DFT results

Co1 Cu2 Sn1 in #59 was studied in DFT (LDA), where its electronic DOS in a window of about ±0.2 eV centered on the Fermi energy equals 0.615 states/eV per atom.

Within DFT (LDA), Al4C2Ge in R3m is found to have an electronic DOS in a window of about ±0.2 eV centered on the Fermi energy of 0.265 states/eV per atom.